{"formula": "(110) surface of germanium with every outermost atom terminated by a single hydrogen atom", "case": "etch step (*Ge)(*GeH)2Ge• + C2F6(g) → (*Ge)(*GeH)2GeF + CF3(CF2)(g) (the dangling bond taking F from C2F6), periodic slab with a lateral area of 1.36 nm²", "xc": "r²SCAN+rVV10", "remark": "not checked against measurements", "reactant adsorption energy (negative if bound) [eV]": -0.20, "E(separated products) − E(separated reactants) [eV]": 0.45, "energy change on forming the adsorbed products from the separated reactants [eV]": 0.18, "desorption energy of the gas-phase product [eV]": 0.27}
{"formula": "F/NH-terminated β-Si3N4(0001) (6.0 F/nm², 6.0 NH/nm²)", "case": "etch step (*N)SiF3 + HCl(g) → *NH + SiClF3(g) (HCl breaking the last Si-N back bond; once the site has reacted with 2 HF), periodic slab with a lateral area of 1.50 nm²", "xc": "RPBE//r²SCAN+rVV10", "remark": "not checked against measurements", "reactant adsorption energy (negative if bound) [eV]": 0.02, "E(separated products) − E(separated reactants) [eV]": -0.87, "energy change on forming the adsorbed products from the separated reactants [eV]": -0.69, "desorption energy of the gas-phase product [eV]": -0.18}